First-principles data

Crystal; Space group; Theory; Result
cesium lanthanum sulfide (CsLaS2); #166; r2SCAN+rVV10; formation enthalpy -2.20 eV atom⁻¹
Ge: germanium with 2 N and 1 Si added, in charge state +2, structure 5957a9; -; PBEsol; energy relative to the initial configuration -3.31 eV